orthorhombic Al₅Ti₃ (Fmm2)
functional: EAM (force field)
remark: doubtful: it relaxed to a cell whose proportions differ from the given one's by over 8%
volume: 17.3 Å³/atom

orthorhombic CdSrBaAs₂ (Cmc2₁), -2% biaxial strain parallel to (001)
functional: DFT-r2SCAN
volume: 30.0 Å³/atom

tetragonal ordered Sn₀.₂₅Si₀.₇₅ (P4̄m2), at 2 gigapascals
functional: WC
volume: 22.7 Å³/atom

hexagonal Al₃PdSc₃Si₂ (P6̄2m)
functional: DFT-r2SCAN
volume: 17.1 Å³/atom